cubic ordered Ta0.5Nb0.5Re [Fm-3m] / r2SCAN / calculated band gap 0.00 eV
monoclinic Al1 Ga1 Hg1 Li2 S5 [C2] / HSE06 / calculated band gap 3.13 eV
monoclinic silver tungsten sulfide Ag2W5S12 [P2] / HSE06 / calculated band gap 1.89 eV
Ba26YO26N [Fm-3m] / r2SCAN0 / calculated band gap 3.11 eV
monoclinic bismuth aluminum iridium oxide Bi4Al5Ir3O18 [P2] / HSE06 / calculated band gap 1.94 eV
tetragonal silver aluminum telluride Ag5AlTe4 [P-42m] / r2SCAN+rVV10 / calculated band gap 0.00 eV
trigonal Ir-Pt-Sn-Bi compound Ir3Pt2Sn4Bi2 [P-3m1] / r2SCAN / calculated band gap 0.00 eV
orthorhombic lithium dimolybdate [Cmc21] / r2SCAN+rVV10 / calculated band gap 1.87 eV
orthorhombic Ga1 Ge1 Ir1 Mg1 Rh2 [Pnma] / r2SCAN / calculated band gap 0.00 eV
Ag22Cu8TiTa8MoTe36Se4 [P-4] / HSE06 / calculated band gap 0.99 eV
hexagonal Ag3 O7 Si2 Y1 [P63/m] / HSE06 / calculated band gap 2.96 eV
AuRe8Te8Se8Cl31 [P1] / HSE06+D3 / calculated band gap 2.86 eV
trigonal Mn3 O18 Te3 Y2 [P321] / HSE06 / calculated band gap 4.01 eV
rhombohedral lithium molybdenum rhenium telluride LiMo3Re3Te8 [R3] / HSE06 / calculated band gap 1.12 eV
BeGa2SiN4 [Pc] / HSE06 / calculated band gap 5.08 eV
trigonal nickel hafnium sulfide NiHfS2 [P3m1] / HSE06 with spin-orbit coupling / calculated band gap 0.66 eV
rhombohedral Al1 B6 O18 Sr6 Y1 [R-3] / r2SCAN / calculated band gap 5.74 eV
Ca4Be3(SeO4)F12 [P-4] / r2SCAN+rVV10 / calculated band gap 5.77 eV
Zn2SnSiN4 [Pc] / HSE06 / calculated band gap 2.88 eV
tetragonal N2 Te1 Th2 [I4/mmm] / HSE06 / calculated band gap 2.35 eV
orthorhombic lutetium beryllium aluminum oxide LuBeAlO4 [Pnma] / HSE06 / calculated band gap 6.66 eV
monoclinic Bi6 N8 O32 Tc1 Th1 [Cm] / HSE06 / calculated band gap 2.53 eV
hexagonal cesium lutetium oxide CsLuO2 [P63/mmc] / HSE06 / calculated band gap 4.02 eV
monoclinic ordered HfNI0.5Br0.5 [P21/m] / HSE06 / calculated band gap 3.07 eV